Calculated properties

* Nb8Rh (space group I4/mmm): MACE-MPA-0 (machine-learned potential) elastic constant C44 22.37 GPa, Poisson's ratio (Hill average) 0.408, longitudinal speed of sound in a polycrystal 5.331 km/s, transverse speed of sound in a polycrystal 2.105 km/s, elastic Debye temperature 272.8 K